Computed values

When the first transition state in the aqueous cleavage of the Hf-N bond of Hf(OH)3-NHHf(OH)3 (a cluster model of the oxidised surface of a nitride of Hf) by H2O2 (keeping its O-O bond) (3 further explicit waters, etchant at 1 mol/L, a path on which the metal first binds the new group; at this point: Hf-O forms) is calculated with B3LYP-D4/C-PCM, the r(Hf–N_leaving) is 2.200 angstrom, the magnitude of the imaginary frequency ν‡ is 80 cm-1, the Hf···O distance for the bond being formed is 3.119 angstrom and the ∠(forming bond, bond to LG) is 71 degrees.

When an isolated Y atom dissolved in a-SiOC (9% C, no H) (charge 0, mean over cells' lowest sites) is calculated with r2SCAN+rVV10 on r2SCAN geometries (remark: not checked against measurements; the glass is a bond-switching model), the E_sol (ref. bulk Y) is -0.77 eV and the dissolution energy with respect to a free Y atom is -5.11 eV.

We ran r2SCAN ΔSCF on r2SCAN+rVV10 geometries on a C atom (in C2H6Ga; bonded to 3 H and Ga; one of 2 alike) of the adsorbed product of the step GaMe3 → GaMe2* + Me* on ZnO(10-10) (wurtzite, clean surface) (coverage 0.75 per nm²) (remark: its lab check passed, but had no case like this; the product may have lower forms) and found that its C 1s core ionization energy (relative to the vacuum level of the surface with no adsorbate, calibrated using one experimental peak) is 288.91 eV.

When an In atom (bonded to 5 O; to 6 O without the defect; 3.85 Å from the defect) at interstitial H (charge +1; as a hydroxyl; nearest metals Ga at 2.3 Å, Zn at 2.5 Å, Ga at 2.7 Å, In at 2.7 Å and Ga at 3.0 Å) in amorphous In-Ga-Zn oxide (In:Ga:Zn = 3:2:1) is calculated with r2SCAN meta-GGA (remark: such values missed their lab check, which had only other elements; a learned potential made the glass), the nuclear quadrupole interaction constant C_Q(¹¹⁵In) is 143 MHz and the ηQ is 0.65.

We ran LAK on r2SCAN geometries on an O atom (bonded to 1 In and 2 Ga; 3.17 Å from the defect) at interstitial H (charge -1; as a hydroxyl; nearest metals Ga at 2.5 Å, Ga at 2.6 Å, In at 2.9 Å, In at 3.1 Å and Ga at 3.3 Å) in amorphous oxide of In and Ga in the atomic ratio 1:2 (remark: such values missed their lab check; a learned potential made the glass; it may ionize in a larger cell; metals trap two of the electrons, and in HSE06 such forms are almost never as stable as charge +1) and found that its ¹⁷O quadrupole coupling constant (C_Q) is 5.32 MHz.

We ran HSE06 hybrid DFT on Al on Y's site next to Hf on Y's site in cubic Y2O3 (Ia-3) (charge 0, spin 1/2, on the Y site with 6 O at a mean 2.28 Å and the Y site with 6 O at a mean 2.28 Å, about C1 symmetry, nucleus: Y with 6 O at 2.24 to 2.52 Å, with the most spin) (remark: hardly checked against measurements for such a metal; the orbital term is left out, and may be large; the isotropic part lacks core polarization) and found that its yttrium-89 principal hyperfine coupling closest to zero is -58.1 MHz, its intermediate-magnitude principal value of the ⁸⁹Y hyperfine tensor is -58.8 MHz and its ⁸⁹Y principal hyperfine coupling constant (largest in magnitude) is -64.8 MHz.

We ran r2SCAN meta-GGA on Si on the Hf site next to Si on the Hf site in zircon-type hafnium silicate (in its lowest form at each charge) (remark: not checked against measurements) and found that its defect relaxation volume in charge state -2 at EF = E_VBM is 11.4 Å³, its V_rel (q = -2, EF = CBM) is 3.5 Å³, its dΔE_f/dε for (001) in-plane biaxial strain (positive in tension), q = -2, εF = 0 at the VBM is -145 meV/%, its minimum ∂E_form/∂ε over orientations, uniaxial tension along [100] with lateral relaxation, charge state -2, Fermi level at Ev is -73 meV/% and its strain coefficient of the formation energy (tension positive) for uniaxial loading along [100] with free lateral relaxation, most positive over orientations, charge -2, Fermi level at EV is -64 meV/%.

When CH₃CH₂OH* dissociation into CH₃CHOH* + H* on the Rh(111) surface at an acac coverage of 1.9 nm⁻² (1.57 nm² cell, acac: acetylacetonate) is calculated with rev-vdW-DF2 (remark: this method missed its lab check on clean surfaces' barriers; the clean surface's cell may differ in width), the change in transition-state energy from the clean surface, with both energies relative to the gas is -0.01 eV.

When the aqueous [TiF₅(OH)]²⁻/[TiF₅(H₂O)]²⁻ redox pair with addition of one H⁺ is calculated with PBE0-D3(BJ)/SMD//B3LYP-D4 with 12 explicit outer waters (remark: the method's mean absolute error on like measurements is 0.19 V), the standard potential E° vs. SHE is -0.26 V.

We ran harmonic transition-state theory on rev-vdW-DF2 on the bimolecular surface step between Ir(acac)* and O* on Ir(100) that yields Ir* + CH₃C(O)₂CHC(CH₃)O* (acac: acetylacetonate) (remark: this method missed its lab check on barriers) and found that its log10 of the forward rate constant in s⁻¹ at 200 °C, per site at unit coverages is -4.5, its log10 of the forward rate constant in s⁻¹ at 300 °C, per site at unit coverages is -1.3, its log10 of the forward rate constant in s⁻¹ at 400 °C, per site at unit coverages is 0.9 and its base-10 logarithm of the per-site reverse rate constant in s⁻¹ at 300 °C and unit coverages is 3.9.

When an ordered monolayer of the carboxylic acid C12H24O2 (R-COOH → RCOO* + ½ H2, R = undecyl) on pristine Au(111) is calculated with optB88-vdW on rev-vdW-DF2 geometries (remark: not checked against measurements; without the herringbone reconstruction; a small difference, which magnifies errors), the differential reaction energy per molecule from 3.92 to 4.58 molecules/nm² (negative = favorable) is -1.4 eV and the differential reaction energy per molecule from 4.58 to 5.49 molecules/nm² (negative = favorable) is -1.5 eV.

We ran HSE06 on r2SCAN+rVV10 geometries on wurtzite-structure AlN containing 2.08 at.% lithium and 4.17 at.% silicon relative to total cations (stress-free, one quasi-random Al45Si2LiN48 cell) (remark: this method missed its lab check) and found that its theoretical energy gap (counting any defect levels) is 4.8 eV.

When F⁻-mediated splitting of Al(OH)F(H₂O)-NHAl(OH)₂(H₂O) (AlN model cluster) at its Al–N bond under aqueous conditions (3 further explicit waters, etchant at 1 mol/L, a path on which the metal first binds the new group) is calculated with LC-ωPBE-D3(BJ)/SMD//B3LYP-D4 (remark: this method missed its lab check; the metal has fewer neighbors than in many solids, so may react far more easily than its film; the metal may hold too few waters; ωB97M-V's barriers on metals are below measured ones; forms with a further bridge, which can be much lower, were left out), the largest free energy barrier at 25 °C measured from the reactants or any preceding minimum is 49.0 kJ mol⁻¹ and the log10(k_Eyring/s⁻¹) per bond at 25 °C with 1 mol/L etchant is 4.2.

We ran HSE06 on r2SCAN geometries on an O atom (bonded to 3 In and 1 Ga; 3.16 Å from the defect) at an O vacancy (charge 0; the missing O was bonded to 1 In and 2 Ga; nearest metals Ga at 1.5 Å, Ga at 1.8 Å, In at 2.9 Å, In at 2.9 Å and Zn at 3.2 Å) in amorphous In-Ga-Zn-O (In:Ga:Zn = 1:2:1) (remark: such values missed their lab check; a learned potential made the glass) and found that its ¹⁷O quadrupole coupling constant (C_Q) is 3.25 MHz.

When Ga on Al's site next to a vacancy of O in alpha-Al2O3 (R-3c) (charge -1, spin 1/2, about C1 symmetry, nucleus: Ga with 3 O at 1.99 to 2.21 Å, part of the defect and with the most spin) is calculated with HSE06 hybrid DFT, the ⁶⁹Ga quadrupole coupling constant is 59.9 MHz, the quadrupolar asymmetry parameter ηQ is 0.43, the spin-up minus spin-down electron count in the atom's Voronoi cell is 0.295 electrons, the s-projected spin magnetization within the atom's PAW sphere is 0.034 electrons, the Np↑ − Np↓ in the atom's PAW sphere is 0.178 electrons and the d-orbital spin population in the atom's PAW sphere is 0.022 electrons.

When SiH₂Cl₂(ads) → SiHCl₂(ads) + H(ads) on CoSi₂(111) (Si termination, Co precoverage 5.4 nm⁻²) (1.12 nm² cell) is calculated with RPBE//rev-vdW-DF2 (remark: an adsorbed state may be short-lived; it may split as it lands), the energy barrier for the surface reaction from the adsorbed initial state is 0.01 eV.

We ran r2SCAN with half a core hole on an O atom (of a hydroxyl; neighbours Zn at 1.99 Å (which has 5 O), In at 2.25 Å (6 O), In at 2.33 Å (5 O); H at 0.988 Å; 0.99 Å from the defect) at interstitial H (charge +1; as a hydroxyl; nearest metals Zn at 2.5 Å, In at 2.8 Å, In at 2.9 Å, In at 2.9 Å and In at 3.0 Å) in amorphous In-Ga-Zn oxide (In:Ga:Zn = 10:1:1) (remark: such values missed their lab check; a learned potential made the glass) and found that its chemical shift of the O K absorption edge onset vs. the same atom with the defect absent is 2.24 eV and its ΔE_centroid (O K-edge XAS, relative to the same atom without the defect) is 1.66 eV.

We ran DFT (PBEsol) on the band of the Mo-O stretch of O bonded to Mo and two Ti (one mode per cell) at the reacting site before the step MoO2Cl* → MoO2* + Cl* (earlier: MoO2Cl2 dissociates at its bond to Cl) on bare (101) facet of anatase-phase TiO₂ (1.2 nm² cell) (remark: not checked against measurements; rough, from few k-points) and found that its IR intensity per cell summed over both in-plane directions is 400 km/mol.

When an O atom (bonded to 2 In, 1 Ga and 1 Zn at 1.87 to 2.30 Å) in amorphous In-Ga-Zn-O (In:Ga:Zn = 2:3:1) (defect-free, quenched sample 5) is calculated with HSE06 on r2SCAN geometries (remark: such values missed their lab check; a learned potential made the glass), the ¹⁷O quadrupole coupling constant (C_Q) is -2.18 MHz.

We ran r2SCAN+rVV10 on the reaction B-N + H2S → B-SH + H-N of one molecule with one B-N bond in amorphous sp²-bonded BN (at one 1.46 Å bond picked as typical, with the attacked B bonded to 3 N, and the leaving N to 3 B at angles of 121° and 129° to the bond) (remark: not checked against measurements; the glass is a bond-switching model) and found that its pre-reactive complex energy relative to the separated reactants (free molecule and empty glass) is -0.53 eV.

We ran r2SCAN+rVV10 on a gain peak (mostly the wag of CH2 bonded to C and N) in the infrared difference spectrum (after less before, reacting groups only, field normal to the surface, 20 cm-1 line width) of the step Si-H* + Hf(NEtMe)4 → Si-Hf(NEtMe)3* + HNEtMe on Si0.5Ge0.5(100)-(2×1), with one H on each dimer atom (1.2 nm² cell) (remark: one random arrangement of the alloy; the product may have lower forms) and found that its harmonic vibrational frequency is 1369 cm-1.

We ran LAK with a full core hole on r2SCAN geometries on an O atom (neighbours Ga at 2.04 Å (which has 6 O), In at 2.12 Å (5 O), In at 2.19 Å (6 O), In at 2.26 Å (7 O)) in amorphous oxide of In and Ga in the atomic ratio 2:1 (defect-free, quenched sample 2, 1 eV broadening, energy scale calibrated to ZnO's measured peak) (remark: not checked against measurements; a learned potential made the glass) and found that its O K-edge absorption intensity at the top of peak 1 of 3 (as a cross section) is 1.25 Mb, its σ_peak (O K-edge, 2nd of 3 peaks) is 0.70 Mb and its oxygen K-edge X-ray absorption cross section at peak 3 of 3 is 0.65 Mb.

We ran HISS on F-decorated O vacancy near the interface of amorphous ZrO₂ on amorphous Al₂O₃ (5.2 Å into the amorphous Al2O3 from interface 1) (remark: one site in one model; a nearby site is lower; a lower state of another sort isn't counted; involves a charge at which the stack's own anions bond to each other; the same calculation in HSE06 missed its lab check) and found that its (+3/+1) charge transition level above the a-ZrO₂ VBM is 1.32 eV.

When La-site W in rhombohedral lanthanum aluminate (R-3c) (in the growth that favours it most, with chemical potentials relative to the elements of 0 eV for W and -4.83 eV for La) is calculated with r2SCAN with HSE06 band edges (remark: the defect may not keep this charge in a larger cell; not checked against measurements), the formation energy (charge -3, Fermi level at VBM) is 20.09 eV.

We ran HSE06 hybrid DFT on Nb on Hf's site next to Sc on Hf's site in monoclinic HfO2 (P21/c) (in its lowest form at each charge) (remark: not checked against measurements) and found that its lowest principal elastic dipole moment at charge 0 (positive sign: defect expands the lattice) is -7.0 eV, its P2 (q = 0), elastic dipole tensor eigenvalue with P1 ≤ P2 ≤ P3 (positive for expansion) is -4.6 eV and its largest eigenvalue of the defect force-dipole tensor at charge 0 (positive when the defect expands the lattice) is -3.7 eV.

When an isolated Sn adatom on TiN(111) with O adsorbed at full coverage on the would-be N sites of the next layer is calculated with RPBE (remark: the same calculation in r2SCAN+rVV10 missed its lab check on metal adatoms; an idealized termination), the adsorption energy referenced to the isolated gas-phase atom (negative if bound) is -2.364 eV.

We ran harmonic transition-state theory on RPBE//rev-vdW-DF2 on the reaction Ru(PhEt)(chd)* → Ru(cyclo[CH2CHCHCHCHCH])(PhEt)* + H* on Ru(10-15) precovered with 5.9 CO per nm² (1.69 nm² cell, PhEt: ethylbenzene, chd: 1,3-cyclohexadiene) (remark: a bond is so stretched that an adsorbate may be little more than its pieces; an adsorbate's ring lies on the surface, and has nearly left its metal; may be too fast, as any rise to the separated fragments isn't counted; the reactant is unbound in this method, so this means little) and found that its log10 of the rate constant of the forward reaction in s⁻¹ at 200 °C is 6.5, its log10 of the rate constant of the forward reaction in s⁻¹ at 300 °C is 7.5 and its log10 of the rate constant of the forward reaction in s⁻¹ at 400 °C is 8.3.

When niobium (110) surface, bare before adsorption, with 13.0 × 10¹⁴ Br atoms/cm² adsorbed (0.92 nm² cell) is calculated with r2SCAN+rVV10 (remark: a rebuilt layer, which a real surface needn't reach), the mean net atomic charge (Bader) of added Br with 3 Nb neighbours is -0.58 e and the mean Br-Nb bond distance for added Br coordinated to 3 Nb is 2.688 angstrom.

We ran LAK ΔSCF on r2SCAN geometries on an O atom (neighbours In at 2.17 Å (which has 6 O), In at 2.19 Å (6 O), In at 2.35 Å (6 O), In at 2.40 Å (5 O); 3.86 Å from the defect) at an O vacancy (charge 0; the missing O was bonded to 4 In; nearest metals In at 1.8 Å, In at 2.0 Å, In at 2.4 Å, In at 2.7 Å and In at 3.6 Å) in amorphous In-Ga-Zn-O (In:Ga:Zn = 4:1:1) (remark: not checked against measurements; a learned potential made the glass; it may ionize in a larger cell) and found that its O 1s core-level binding energy shift relative to the O average in the defect-free film is -0.40 eV.

We ran optB88-vdW//rev-vdW-DF2 on the O adatom on Si-terminated tetragonal WSi₂(112) at an initial F coverage of 9.6 nm⁻² (1.24 nm² cell) (remark: the same calculation in rev-vdW-DF2 missed its lab check on clean surfaces; the surface itself rearranges; may include a further rebuilding of the surface) and found that its E_f (vs. H₂O(g), H₂(g)) is -1.48 eV and its shift in adsorption energy vs. the clean surface (positive if weaker) is -0.41 eV.

When the decomposition of adsorbed AlCl₃ to adsorbed AlCl₂ and adsorbed Cl on aluminum-terminated θ-CuAl₂(001) with 6.8 preadsorbed iodine atoms per square nanometer (1.46 nm² cell) is calculated with rev-vdW-DF2 (remark: this method missed its lab check on clean surfaces' barriers; the surface itself rearranges; the saddle has no imaginary mode on a rigid slab; the layer rearranges into a higher form than its reference, and a lower one may exist), the energy barrier for the surface reaction from the adsorbed initial state is 1.00 eV.

We ran HSE06-D3(BJ)//r2SCAN+rVV10 on the reaction N-H* + In(NMe2)3 → N-In(NMe2)2* + HNMe2 (first ligand exchange) on (0001) face of β-Si₃N₄ bearing 6.0 NH₂ and 6.0 NH per 100 Å² (1.50 nm² cell) and found that its theoretical thin-slab band gap including surface states before the reaction is 4.14 eV, its highest occupied level of the slab relative to the vacuum level before the reaction is -4.87 eV, its lowest unoccupied eigenvalue of the slab prior to the step (E_vac = 0) is -0.73 eV, its theoretical E_gap (thin slab, incl. surface states, TS) is 4.12 eV, its theoretical energy gap of the reacted thin slab including surface states once any gaseous product has left is 3.87 eV and its highest occupied level of the slab relative to the vacuum level after the reaction and removal of any gaseous product is -4.89 eV.